First-principles data

crystal & case & functional & remark & 50 eV total electron ionisation (EI) cross-section [Å²] & 70 eV total electron ionisation (EI) cross-section [Å²] & 100 eV total electron ionisation (EI) cross-section [Å²] & 200 eV total electron ionisation (EI) cross-section [Å²] & 500 eV total electron ionisation (EI) cross-section [Å²] & 1000 eV total electron ionisation (EI) cross-section [Å²] \\
\hline
gaseous WCp2H & name: bis(cyclopentadienyl)hydridotungsten & binary-encounter-Bethe (BEB) theory on G0W0 levels//ωB97X-D3(BJ) & not checked against measurements & 31.9 & 32.8 & 31.3 & 24.2 & 14.0 & 8.41 \\
gaseous SnMe & name: methyltin & binary-encounter-Bethe (BEB) theory on G0W0 levels//ωB97X-D3(BJ) & not checked against measurements & 8.71 & 8.46 & 7.67 & 5.54 & 3.03 & 1.78 \\
gaseous Mo(iPrCp)H & name: hydrido(isopropylcyclopentadienyl)molybdenum & binary-encounter-Bethe (BEB) theory on G0W0 levels//ωB97X-D3(BJ) & not checked against measurements; a ground state's spin is unsure & 27.3 & 28.3 & 27.1 & 21.1 & 12.2 & 7.38 \\
gaseous SbMe2(NEtMe) & name: (ethylmethylamido)dimethylantimony & binary-encounter-Bethe (BEB) theory on Hartree-Fock orbitals with an ωB97M-V threshold & not checked against measurements & 20.2 & 21.1 & 20.3 & 15.7 & 9.08 & 5.46 \\